{"formula": "As-site-doped InAs (F-43m) with 2.8×10²⁰ Bi atoms per cm³ (1.56% of that sublattice)", "case": "neutral dopants periodically arranged on sites of -43m symmetry, undoped lattice constants from r2SCAN+rVV10", "xc": "r2SCAN meta-GGA", "remark": "not checked against measurements", "mean nearest-neighbor distance of Bi [Å]": 2.817, "displacement of Bi from the lattice site [Å]": 0.00, "mean nearest-neighbor distance of the replaced atom in the undoped host [Å]": 2.634}
{"formula": "cubic CoSi (cobalt monosilicide)", "sg": "P213", "case": "randomly placed Si atoms on Co sites, defect-to-lattice-site ratio 6.2:100, corresponding to 12% of the cobalt positions", "xc": "GGA-PBEsol", "remark": "not fully relaxed", "shortest distance from Co to the nearest Co [Å]": 2.58, "shortest distance from Co to the nearest Si [Å]": 2.18, "shortest distance from Si to the nearest Si [Å]": 2.29}
{"formula": "hexagonal InP (indium monophosphide)", "sg": "P63mc", "case": "inclusion of four cubically stacked layers on (0001), both interfaces combined", "xc": "PBEsol on r2SCAN geometries", "step in an electron's potential energy across the fault (going towards the cation face) [eV]": -0.041}
{"formula": "4H-SiC", "sg": "P63mc", "case": "Sc on C's site, 4H polytype, hexagonal (h) C site, charge +1, Sc relaxed off the site, like an interstitial beside a vacancy, no free-carrier scattering, 1e20 defects/cm³", "xc": "r2SCAN + T-matrix and Boltzmann transport", "remark": "this method missed its lab check on dopants that give free carriers; the defect's scattering is probably a little low", "mean phonon-defect scattering rate from the force-constant change alone (2 THz) [ns⁻¹]": 0.33, "mean phonon-defect scattering rate from the force-constant change alone (3 THz) [ns⁻¹]": 1.9, "mean phonon-defect scattering rate from the force-constant change alone (4 THz) [ns⁻¹]": 7.1, "mean phonon-defect scattering rate from the force-constant change alone (6 THz) [ns⁻¹]": 92, "mean phonon-defect scattering rate from the force-constant change alone (8 THz) [ns⁻¹]": 220, "mean phonon-defect scattering rate from the force-constant change alone (12 THz) [ns⁻¹]": 210}
{"formula": "cubic Al2La", "sg": "Fd-3m", "case": "C_i", "xc": "RPBE + defect scattering theory", "remark": "not checked against measurements", "residual resistivity in the dilute limit [μΩ cm per at.%]": 33.0}
{"formula": "aqueous cleavage of the B-O bond of [B(OH)F2-OSiH3]⁻ (a cluster model of borosilicate glass) by acid hydrolysis with H3O⁺", "case": "microsolvated by 3 additional H2O, c(etchant) = 1 mol/L, dissociative path", "xc": "ωB97M-V/C-PCM//B3LYP-D4", "remark": "this method missed its lab check; rough, as its top isn't a saddle", "Gibbs energy barrier at 25 °C (largest rise from the reactants or any minimum reached first) [kJ/mol]": 44.5, "log10 of the Eyring rate per bond in s⁻¹ (25 °C, 1 mol/L of etchant)": 5.0}
{"formula": "amorphous In-Ga oxide (In:Ga = 1:5)", "case": "In atom (with a share of the trapped electrons; neighbours O at 2.15, 2.21, 2.21 and 2.56 Å; nearest metal Ga at 2.59 Å; 3.85 Å from the defect) at an O vacancy holding one H (charge -1; as H on metal; the missing O was bonded to 3 Ga; nearest metals Ga at 1.8 Å, Ga at 1.9 Å, Ga at 2.2 Å, Ga at 3.3 Å and Ga at 3.9 Å)", "xc": "r2SCAN meta-GGA", "remark": "not checked against measurements; a learned potential made the glass; metals trap two of the electrons, and in HSE06 such forms are almost never as stable as charge +1; without the cell's charged background, about 0.2 eV higher per unit of positive charge; with the core hole its sign may differ", "initial-state In 1s binding-energy shift (relative to its element's mean in the defect-free film) [eV]": 0.10, "initial-state In 1s binding-energy shift (relative to the same atom without the defect) [eV]": 0.23}
{"formula": "gaseous NiClBr", "case": "name: bromochloronickel", "xc": "ωB97M-V without VV10//ωB97X-D3(BJ)", "remark": "not checked against measurements", "mean static electronic polarizability [Å³]": 9.57}